Computed values

compound & space group & method & result \\
\hline
BaMn4Se8 & R-3m, #166 & r2SCAN+rVV10 & plasma frequency 2.07 eV; rms Fermi velocity 2.65 ×10⁵ m/s; resistivity times mean free path 33.1 ×10⁻¹⁶ Ω m²; lowest plasma frequency 1.33 eV; highest plasma frequency 2.35 eV; resistivity times mean free path along best axis 26.7 ×10⁻¹⁶ Ω m² \\
SrMn2O4 & Pbcm, #57 & hybrid DFT (HSE06) & computed band gap 4.01 eV \\
La6PTe3S2 & C2/m, #12 & r2SCAN+rVV10 & band centre from the Fermi level (filled shells, Te 5s) -11.88 eV; electrons per atom (filled shells, Te 5p) 4.4; band centre from the Fermi level (filled shells, Te 5p) -3.55 eV; electrons per atom (filled shells, S 3p) 4.5; band centre from the Fermi level (filled shells, S 3p) -4.64 eV \\
ZnIn2VO6 & P1, #1 & r2SCAN+U & site moments (V) 0.76 μB \\
Mg3InGa4 & Pmma & DFT (r2SCAN) & reflectance (450 nm) 85 %; reflectance (550 nm) 85 %; reflectance (633 nm) 85 %; reflectance (650 nm) 86 % \\
U2Cu2As3O & P4/nmm & DFT (r2SCAN) & largest spin moment within a sphere 2.29 μB \\
Co3NiAl4 & P4/mmm, #123 & DFT (r2SCAN) & volume 11.5 Å³/atom \\
RbLa2CuSe3S & Cmcm, #63 & r2SCAN+rVV10 & field gradient Vzz (Rb) -1.46 ×10²¹ V/m²; field gradient's asymmetry (Rb) 0.23; quadrupole coupling size (Rb) 4.71 MHz; highest NQR line (Rb) 2.37 MHz; field gradient Vzz (La) -1.72 ×10²¹ V/m²; field gradient's asymmetry (La) 0.86 \\
Sc4AuSnN & Cmcm, #63 & DFT (r2SCAN) & volume 19.5 Å³/atom \\
Ag4Au5In & P4/mmm & DFT (r2SCAN) & electrons per atom (filled shells, In 5p) 2.3; band centre from the Fermi level (filled shells, In 5p) -4.28 eV \\
ScPd2Zn2 & C2/m, #12 & DFT (r2SCAN) & resistivity times mean free path along worst axis 17.9 ×10⁻¹⁶ Ω m² \\
Y7Pt5In6Ge3 & P-6, #174 & DFT (r2SCAN) & states at the Fermi level 0.30 per eV per atom \\
SrMgRu2Ge2 & P4mm, #99 & DFT (r2SCAN) & states at the Fermi level 0.36 per eV per atom \\
Mo9NiSi6 & I-42m, #121 & DFT (r2SCAN) & interband ε2 (0.5 eV) 78; interband ε2 (0.75 eV) 67; interband ε2 (1 eV) 62; interband ε2 (1.25 eV) 57; interband ε2 (1.5 eV) 44; interband ε2 (2 eV) 26 \\
AgTi4Te8 & F-43m, #216 & r2SCAN+rVV10 & largest spin moment within a sphere 0.32 μB \\
Nb2ZnAl3 & P63/mmc & DFT (r2SCAN) & volume 15.4 Å³/atom \\
La2Mg6Zn3 & P-62m & DFT (r2SCAN) & width of hyperbolic range 0.00 eV; mean interband ε2 from 800 to 2500 nm 52 \\
Cs2TlSb & P21/m & r2SCAN+rVV10 & volume 47.9 Å³/atom \\
CaNi2H6 & P6/mmm, #191 & DFT (r2SCAN) & resistivity times mean free path along worst axis 18.6 ×10⁻¹⁶ Ω m² \\
C8H7ClO3 & P2_1, #4 & r2SCAN+rVV10 & electrons per atom (filled shells, C 2p) 2.6; band centre from the valence band top (filled shells, C 2p) -4.61 eV; electrons per atom (filled shells, H 1s) 0.6; band centre from the valence band top (filled shells, H 1s) -5.73 eV; electrons per atom (filled shells, O 2p) 4.6; band centre from the valence band top (filled shells, O 2p) -4.21 eV \\
RhAg8 & I4/mmm & DFT (r2SCAN) & electrons per atom (filled shells, Rh 4d) 8.7; band centre from the Fermi level (filled shells, Rh 4d) -1.12 eV; electrons per atom (filled shells, Ag 4d) 9.9; band centre from the Fermi level (filled shells, Ag 4d) -4.58 eV \\
TaNbW6 & P4/mmm, #123 & DFT (r2SCAN) & elastic constant (C11) 449 GPa; elastic constant (C12) 226 GPa; elastic constant (C13) 185 GPa; elastic constant (C33) 492 GPa; elastic constant (C44) 113 GPa; elastic constant (C66) 152 GPa \\
HfTaMn4 & P-3m1, #164 & DFT (r2SCAN) & sizes of spin moments (with spin-orbit coupling, Hf) 0.16 μB \\
Cm2S3 & Pnma, #62 & DFT (r2SCAN) & computed least direct gap 0.93 eV \\